Calculated properties

Within r²SCAN with HSE06 band edges, an O-for-Se substitution in marcasite-type iron diselenide [No. 58] (at the chemical potential limit most favorable to the defect) (remark: further charges may be stable) is found to have a formation energy with Fermi level at valence band top (charge +2) of 2.00 eV, a formation energy with Fermi level at valence band top (charge +1) of 2.50 eV, a formation energy with Fermi level at valence band top (charge 0) of 2.99 eV, a formation energy with Fermi level at valence band top (charge -1) of 3.90 eV and a formation energy with Fermi level at valence band top (charge -2) of 5.32 eV. Within r²SCAN, a (100)-oriented surface of orthorhombic Y₃RhSi₂ [No. 62] (outermost layer Si, subsurface Y) is found to have a tensile surface stress averaged over directions of 0.8 N/m. Within HSE, a S-on-Ge antisite defect in olivine-type Mg₂GeS₄ is found to have a transition level above valence band (+2/0) of 1.43 eV, a transition level below conduction band (+2/0) of 2.06 eV, a transition level above valence band (0/-1) of 2.38 eV, a transition level below conduction band (0/-1) of 1.11 eV, a transition level above valence band (-1/-2) of 2.51 eV and a transition level below conduction band (-1/-2) of 0.99 eV. Within r²SCAN with HSE06 band edges, an O interstitial in rhombohedral Ba₃Al(BO₃)₃ [No. 148] (at the chemical potential limit most favorable to the defect) is found to have a formation energy with Fermi level in mid gap of 1.29 eV. Within HSE, a (001)-oriented surface of monoclinic RbBiSiS₄ [No. 14] (outermost layer Rb, subsurface S, from the bulk band edges) is found to have an ionization potential of 4.46 eV. A vacancy on the I sublattice in monoclinic Ac₃Si₂S₈I [No. 15] was studied in DD-RSH-CAM, where its transition level above valence band (+1/-1) equals 3.48 eV and its transition level below conduction band (+1/-1) equals 1.13 eV. A (100)-oriented surface of orthorhombic YRhO₃ [No. 62] (outermost layer 2 O, subsurface Y) was studied in r²SCAN, where its outer atoms move out from slab middle (O) equals -0.12 Å. A Zr-for-La substitution in tetragonal lanthanum oxytelluride [No. 139] was studied in r²SCAN with HSE06 band edges, where its emission width at 300 K (hole capture at charge 0) equals 0.41 eV. Within r²SCAN, a neutral Ba vacancy in BaIrF6 [R-3] (Ba-rich) is found to have a formation energy of 10.47 eV. A (01-12)-oriented surface of trigonal Ba₂LaFe₃O₉ [No. 164] (outermost layer a half layer of O, subsurface LaFeO, from the bulk band edges) was studied in r²SCAN, where its ionization potential equals 4.97 eV. A vacancy on the In sublattice in tetragonal Ag₂InAlTe₄ [No. 82] (at the chemical potential limit most favorable to the defect) was studied in r²SCAN+rVV10 with HSE06 band edges, where its formation energy with Fermi level at valence band top (charge +3) equals 2.48 eV, its formation energy with Fermi level at valence band top (charge +2) equals 2.26 eV, its formation energy with Fermi level at valence band top (charge +1) equals 2.47 eV, its formation energy with Fermi level at valence band top (charge 0) equals 2.00 eV, its formation energy with Fermi level at valence band top (charge -2) equals 3.23 eV and its formation energy with Fermi level at valence band top (charge -3) equals 4.07 eV. A neutral N vacancy in CaTiN2 [Pmmn] (site 2b at 0.25 0.75 0.52, N-rich) was studied in r²SCAN, where its unrelaxed formation energy equals 3.34 eV. Within r²SCAN+rVV10 with HSE06 band edges, a Sb-for-Sn substitution in monoclinic Ag₂HgSnTe₂S₂ [No. 5] (at the chemical potential limit most favorable to the defect) is found to have a formation energy with Fermi level in mid gap of 0.36 eV. Within r²SCAN with HSE06 band edges, a vacancy on the Be sublattice in orthorhombic CdBeSe₂ [No. 33] (remark: further charges may be stable) is found to have a transition level above valence band (-1/-2) of 1.25 eV and a transition level below conduction band (-1/-2) of 1.57 eV. Within HSE, a (100)-oriented surface of orthorhombic LiSrSb [No. 62] (outermost layer a half layer of Sr, subsurface Li, Sb, Sb, Li, 2 Sr and Li, from the bulk band edges) (remark: The ionisation energy lies outside the usual range, so it may be wrong) is found to have an ionization potential of 1.78 eV. Within r²SCAN+rVV10, a (110)-oriented surface of monoclinic Ag₂Al₂Te₃S [No. 5] (outermost layer Ag, subsurface Te, from the bulk band edges) is found to have an ionization potential of 5.40 eV. Within r²SCAN with HSE06 band edges, a Zr-for-Nd substitution in triclinic NdMoO₄Br [No. 2] (2i, frac. coords. 0.1 0.36 0.23, growth conditions minimizing the defect's E_form) (remark: further charges may be stable) is found to have a formation energy with Fermi level at valence band top (charge +1) of -0.09 eV and a formation energy with Fermi level at valence band top (charge 0) of 1.84 eV. A (11-1)-oriented surface of monoclinic Zn₂Si₂SbAs₃ [No. 5] (outermost layer ZnSiSbAs, subsurface SiAs, from the bulk band edges) was studied in HSE, where its ionization potential equals 5.28 eV. Within r²SCAN, an isolated Ba solute atom in cubic TaW₇ [No. 229] (remark: it replaces W) is found to have a heat of solution at saturation of 7.39 eV and a change of volume of 8.0 Å³ per solute atom. Within r²SCAN, a randomly mixed alloy of Co₂FeAl₀.₅Si₀.₅ [No. 225] is found to have a volume of 11.1 Å³ per atom. A (01-12)-oriented surface of rhombohedral Ba₃Ru₂O₉ [No. 167] (outermost layer O, subsurface BaO) was studied in r²SCAN, where its surface energy equals 0.39 J/m². Within r²SCAN, a (001)-oriented surface of orthorhombic Y₂Co₂In [No. 65] (outermost layer Co₂In, subsurface 2 Y) is found to have a work function of 4.14 eV. Within r²SCAN, a randomly mixed alloy of (Ga₀.₆₂₅Al₀.₃₇₅)₂O₃ [No. 12] is found to have a mean nearest neighbour distances (Ga–O) of 1.93 Å and a mean nearest neighbour distances (Al–O) of 1.87 Å. Se on Si's site next to Zn on Si's site in diamond cubic Si [Fd-3m] was studied in r²SCAN, where its lowest energy found relative to the nearest pair (charge 0, 3.85 Å apart) equals 1.12 eV, its lowest energy found relative to the nearest pair (charge 0, 4.52 Å apart) equals 1.34 eV and its lowest energy found relative to the nearest pair (charge 0, 5.45 Å apart) equals 1.50 eV. Within r²SCAN with HSE06 band edges, a H interstitial in rhombohedral Ga₃O₃(PO₄) [No. 160] (at the chemical potential limit most favorable to the defect) is found to have a formation energy with Fermi level in mid gap of 0.50 eV. A (130)-oriented surface of orthorhombic BaYAgSe₂S [No. 63] (outermost layer Ag, subsurface BaS, from the bulk band edges) was studied in HSE, where its electron affinity equals 2.58 eV. Within r²SCAN, a (0001)-oriented surface of trigonal TaNiP₈ [No. 163] (outermost layer Ni, subsurface P and, on the other side, outermost layer P, subsurface 3 P) is found to have a mean surface energy of 1.04 J/m² and a mean tensile surface stress averaged over directions of 1.0 N/m. A randomly mixed alloy of BaMo₀.₂Zr₀.₈(PO₄)₂ [No. 12] was studied in HSE, where its theoretical band gap equals 2.05 eV. The (10-10) surface of YPdIn [P-62m] (ending in half a plane of YPdIn over In) was studied in r²SCAN, where its tensile surface stress averaged over directions equals 0.8 N/m. A randomly mixed alloy of Al₀.₈₆₇B₀.₁₃₃N [No. 186] was studied in r²SCAN, where its formation energy equals -1.47 eV per atom. Within HSE, a (001)-oriented surface of monoclinic Ba₂Bi₂O₂S₃ [No. 12] (outermost layer a half layer of S, subsurface Bi, from the bulk band edges) is found to have an ionization potential of 5.43 eV. Within r²SCAN, a (110)-oriented surface of tetragonal Cu₄CdZnSn₂S₈ [No. 111] (outermost layer Cu₄S₄, subsurface CdZnSn₂S₄, from the bulk band edges) is found to have an ionization potential of 5.69 eV.